Calculated properties

SnSi7C8 [R3m] was studied in PBEsol, where its formation energy per atom equals -0.07 eV/atom.
Ge2BiSbS5 [Cm] was studied in LDA, where its formation energy per atom equals -0.30 eV/atom.
SnZrS4 [P2/m] was studied in optB86b-vdW (remark: doubtful: it includes the strain energy of another functional's geometry), where its formation energy per atom equals -1.07 eV/atom.
Within LDA, HfTiGe2 [Amm2] (remark: doubtful: it includes the strain energy of another functional's geometry) is found to have a formation energy per atom of -0.54 eV/atom.